When a C atom (bonded to H, C and S, and to Ru of the surface; one of 2 alike) of intact adsorbed thiophene on bare (0001)-oriented ruthenium surface (adsorption density 0.99 nm⁻²) is calculated with PBEsol ΔSCF on r²SCAN+rVV10 geometries (remark: not checked against measurements; at best metastable, as a reacted form is lower), the core-level C 1s binding-energy shift (relative to C bonded to H, C and S in gaseous thiophene, after adding the adsorbate-free surface's work function) is -1.08 eV.
When a C atom (in C9H10O2Ru; bonded to 3 H and C) of reacted RuCpEt(CO)2 (inserted into a surface Si-N bond) on NH2/NH-terminated a-Si3N4 (4.3 NH2 nm⁻², 4.3 NH nm⁻²) (adsorption density 0.86 nm⁻²) is calculated with HSE06 ΔSCF on r²SCAN+rVV10 geometries (remark: not checked against measurements; one small patch, and a learned potential made the glass; the surface is metastable, as it has a lower form; other products may be lower), the core-level C 1s binding-energy shift (relative to C bonded to 3 H and C in gaseous RuCpEt(CO)2) is -1.85 eV.
When a C atom (in a molecule with no bond to the surface; bonded to 2 H, N and C; one of 4 alike) of intact adsorbed Zr(NEtMe)4 on amorphous SiO2 with 4.1 Si-CH3 groups/nm² (adsorption density 0.69 nm⁻²) is calculated with r²SCAN ΔSCF on r²SCAN+rVV10 geometries (remark: not checked against measurements; one small patch, and a learned potential made the glass), the core-level C 1s binding-energy shift (relative to C bonded to 2 H, N and C in gaseous Zr(NEtMe)4) is -0.76 eV, the initial-state part of the C 1s shift (relative to C bonded to 2 H, N and C in gaseous Zr(NEtMe)4) is -0.14 eV and the final-state (screening) part of the C 1s shift (relative to C bonded to 2 H, N and C in gaseous Zr(NEtMe)4) is -0.62 eV.
We ran HSE06 ΔSCF on r²SCAN+rVV10 geometries on a C atom (in C9H17N2Zr; bonded to 3 H and N; one of 4 alike) of the adsorbed product of the step O-H* + ZrCp(NMe2)3 → O-Zr(C5H5)(NMe2)2* + HNMe2 on hydroxylated α-Al2O3(0001) surface with 15.3 bridging OH groups per nm² (adsorption density 0.73 nm⁻²) (remark: not checked against measurements; the product may have lower forms) and found that its C 1s BE shift vs. C bonded to 3 H and N in ZrCp(NMe2)3(g) is -1.52 eV.
We ran HSE06 ΔSCF on r²SCAN+rVV10 geometries on a C atom (in C11H24HfN3; bonded to 3 H and N; one of 6 alike) of reacted HfCp(NMe2)3 (split into C9H17HfN2 (on O) and C2H7N (with H from the slab, with no bond to the surface)) on HfO2 (amorphous, 6.7 surface OH per nm²) (adsorption density 0.84 nm⁻²) (remark: not checked against measurements; one small patch, and a learned potential made the glass; other products may be lower) and found that its C 1s core-level shift relative to C bonded to 3 H and one N in gas-phase CpHf(NMe2)3 is -1.38 eV.
We ran HSE06 ΔSCF on r²SCAN+rVV10 geometries on a C atom (in C6H18HfN3; bonded to 3 H and N; one of 6 alike) of the adsorbed product of the step O-H* + Hf(NMe2)4 → O-Hf(NMe2)3* + HNMe2 on dimerized (100) face of Si0.5Ge0.5, each dimer carrying OH on its silicon atom and H on its germanium atom, with the OH groups zigzagging from side to side along the row (adsorption density 0.82 nm⁻²) (remark: not checked against measurements; one random arrangement of the alloy; the product may have lower forms) and found that its C 1s binding energy shift relative to C bonded to 3 H and one N in gas-phase TDMAH is -0.65 eV.
We ran PBEsol ΔSCF on r²SCAN+rVV10 geometries on a C atom (bonded to H and 2 C, and to W of the surface; one of 3 alike) of intact adsorbed aniline on bare (110)-oriented tungsten surface (adsorption density 0.88 nm⁻²) (remark: not checked against measurements) and found that its C 1s XPS chemical shift, vacuum-referenced by adding the adsorbate-free surface's work function, with respect to C bound to H and 2 C in gas-phase aniline (1.39 and 1.40 Å from its heavy neighbours) is -0.72 eV.
When a C atom (in C5H13O2Si; bonded to 2 H and 2 C) of reacted Si(nPr)(OMe)3 (split into C5H13O2Si (on Mo) and CH3O (on Mo)) on bare (110)-oriented molybdenum surface (adsorption density 0.65 nm⁻²) is calculated with r²SCAN ΔSCF on r²SCAN+rVV10 geometries (remark: not checked against measurements; other products may be lower), the core-level C 1s binding-energy shift (relative to C bonded to 2 H and 2 C in gaseous Si(nPr)(OMe)3, after adding the adsorbate-free surface's work function) is -0.86 eV, the initial-state part of the C 1s shift (relative to C bonded to 2 H and 2 C in gaseous Si(nPr)(OMe)3, after adding the adsorbate-free surface's work function) is 1.23 eV and the final-state (screening) part of the C 1s shift (relative to C bonded to 2 H and 2 C in gaseous Si(nPr)(OMe)3, after adding the adsorbate-free surface's work function) is -2.09 eV.
We ran r²SCAN ΔSCF on a pair made of a P dopant on a C site and the H interstitial (P_C–H_i) in 4H-SiC (4H polytype, charge 0, on the C site with 4 Si at 1.89 Å, atom: C with 4 Si at 1.86 to 1.89 Å, 2.3 Å from the defect) (remark: such values missed their lab check) and found that its C 1s core-level shift relative to the same site in the perfect crystal is -0.37 eV, its C 1s core-level shift with respect to the site-averaged pristine bulk value is -0.34 eV, its initial-state C 1s binding-energy shift with respect to the corresponding site in the pristine crystal is -0.34 eV and its screening contribution to the C 1s binding-energy shift with respect to the corresponding site in the pristine crystal is -0.03 eV.
We ran r²SCAN ΔSCF on a pair made of substitutional N and substitutional O (N_C–O_C) in diamond (C) (charge +1, atom: C with 1 O at 1.51 Å and 3 C at 1.51 to 1.54 Å, 1.5 Å from the defect) (remark: such values missed their lab check) and found that its EB(C 1s) − EB(C 1s, perfect crystal) is 2.74 eV, its C 1s initial-state CLS vs. defect-free bulk is 2.75 eV and its final-state relaxation contribution to the C 1s BE shift from the perfect-lattice value is -0.01 eV.
When a C atom (bonded to 3 Si at 1.78 to 1.79 Å; 2.1 Å from the defect's centre; 3.1 Å into the 4H-SiC from the interface at the C face (000-1) of 4H-SiC) at a Si vacancy (charge -3; spin moment 1 μB; 3.9 Å into the 4H-SiC from the interface at the C face (000-1) of 4H-SiC) in a stack of SiO2 on the polar faces of 4H-SiC (model 4) is calculated with r²SCAN ΔSCF on HSE06 geometries (remark: atoms' shifts narrowly missed their lab check; one small model of the interface; the mean of any spin-split line), the EB(C 1s, with defect) − EB(C 1s, same atom without defect) is -3.06 eV.
We ran PBEsol ΔSCF on r²SCAN+rVV10 geometries on a C atom (in C10H8Co; bonded to 2 C and Co, and to 2 Co of the surface; one of 2 alike) of reacted CoCp2 (split into C10H8Co (on Co) and 2 × H (on Co)) on bare (0001)-oriented cobalt surface (adsorption density 1.19 nm⁻²) (remark: not checked against measurements; other products may be lower) and found that its C 1s binding energy shift relative to C bonded to 4 H in gas-phase CH4, with the work function of the adsorbate-free surface added is -1.36 eV.